DFT results

## Li3AgPb2Te4 (P3m1, trigonal)
Meep, on r2SCAN+rVV10 with the gap of HSE06 results
wire-grid extinction ratio at 365 nm: 42.2 dB
wire-grid transmittance at 365 nm: 63 %

## MgHf2CoNi2Sb3 (I-4m2, tetragonal)
Meep, on r2SCAN with the gap of HSE06 results
wire-grid extinction ratio at 365 nm: 51.6 dB
wire-grid transmittance at 365 nm: 60 %

## Mg2Hf3TiCo2Ni4Sb6 (P3m1, trigonal)
Meep, on r2SCAN with the gap of HSE06 results
wire-grid extinction ratio at 365 nm: 46.6 dB
wire-grid transmittance at 365 nm: 61 %

## Ag2Ru3Te6S (Pmn21), gap: HSE06, wavelength: 365, period: 100, width: 30, height: 150
Meep, on r2SCAN+rVV10 results
wire-grid extinction ratio at 365 nm: 41.4 dB
wire-grid transmittance at 365 nm: 62 %

## TaNb2VIr4Ge4 (Pm, monoclinic)
Meep, on r2SCAN results
wire-grid extinction ratio at 365 nm: 35.0 dB
wire-grid transmittance at 365 nm: 64 %

## Er3Ru4Al12 (P6_3/mmc, hexagonal), gap: HSE06, wavelength: 365, period: 100, width: 30, height: 150
Meep, on r2SCAN results
wire-grid extinction ratio at 365 nm: 29.0 dB
wire-grid transmittance at 365 nm: 65 %

## Ca3ScGe4 (Pmm2), gap: HSE06, wavelength: 365, period: 100, width: 30, height: 150
Meep, on r2SCAN results
wire-grid extinction ratio at 365 nm: 31.2 dB
wire-grid transmittance at 365 nm: 65 %

## ScRh3C (Pm-3m), gap: HSE06, wavelength: 365, period: 100, width: 30, height: 150
Meep, on r2SCAN results
wire-grid extinction ratio at 365 nm: 41.3 dB
wire-grid transmittance at 365 nm: 63 %

## Ta3W4GeSi13 (I4mm, tetragonal)
Meep, on r2SCAN+rVV10 results
remark: a lower bound
wire-grid extinction ratio at 365 nm: 67.6 dB

## InAl3Bi3As (R3m, rhombohedral)
Meep, on r2SCAN results
wire-grid extinction ratio at 365 nm: 54.3 dB
wire-grid transmittance at 365 nm: 56 %

## W2CuAl4Si (P-4m2, tetragonal)
Meep, on r2SCAN results
wire-grid extinction ratio at 365 nm: 59.5 dB
wire-grid transmittance at 365 nm: 57 %

## PbU2O2 (I4/mmm, tetragonal)
Meep, on r2SCAN results
wire-grid extinction ratio at 365 nm: 15.3 dB
wire-grid transmittance at 365 nm: 64 %

## type-I clathrate Ba4Pd3Si20, gap: HSE06, wavelength: 365, period: 100, width: 30, height: 150
an index that was given by hand results
remark: with an index that was given by hand
wire-grid extinction ratio at 365 nm: 52.3 dB
wire-grid transmittance at 365 nm: 59 %
film's refractive index n at 365 nm: 3.91
film's extinction coefficient k at 365 nm: 2.30

## VO (Pmmn)
Meep, on r2SCAN+U with the gap of HSE06 results
wire-grid extinction ratio at 365 nm: 0.4 dB
wire-grid transmittance at 365 nm: 96 %

## HfTi3P4 (P3m1)
Meep, on r2SCAN results
wire-grid extinction ratio at 365 nm: 29.6 dB
wire-grid transmittance at 365 nm: 65 %

## FePd15O16 (Fmmm, orthorhombic), gap: HSE06, wavelength: 365, period: 100, width: 30, height: 150
Meep, on r2SCAN+U results
wire-grid extinction ratio at 365 nm: 20.0 dB
wire-grid transmittance at 365 nm: 65 %

## Zr2TiO3 (P-62m)
Meep, on r2SCAN+U results
wire-grid extinction ratio at 365 nm: 24.6 dB
wire-grid transmittance at 365 nm: 66 %

## NbWSi4 (P4/mmm, tetragonal)
Meep, on r2SCAN results
wire-grid extinction ratio at 365 nm: 62.5 dB
wire-grid transmittance at 365 nm: 58 %

## Y5ZnSe4 (I4/m, tetragonal)
Meep, on r2SCAN results
wire-grid extinction ratio at 365 nm: 9.8 dB
wire-grid transmittance at 365 nm: 65 %

## Y3InAs4 (Pm-3m)
Meep, on r2SCAN results
wire-grid extinction ratio at 365 nm: 31.3 dB
wire-grid transmittance at 365 nm: 65 %

## Sr8Zr2Ta19Fe14Co2Ir5Ge5Sb16S8 (Imm2, orthorhombic), gap: HSE06, wavelength: 365, period: 100, width: 30, height: 150
Meep, on r2SCAN with the gap of HSE06 results
wire-grid extinction ratio at 365 nm: 43.6 dB
wire-grid transmittance at 365 nm: 62 %

## manganese tetraboride (P4_2/nmc, tetragonal)
Meep, on r2SCAN results
wire-grid extinction ratio at 365 nm: 44.4 dB
wire-grid transmittance at 365 nm: 50 %

## NaLaAl4Si4 (P4/mmm, tetragonal)
Meep, on r2SCAN results
wire-grid extinction ratio at 365 nm: 40.6 dB
wire-grid transmittance at 365 nm: 64 %

## Hf4Sb5Te3 (Pmm2)
Meep, on r2SCAN results
wire-grid extinction ratio at 365 nm: 38.4 dB
wire-grid transmittance at 365 nm: 63 %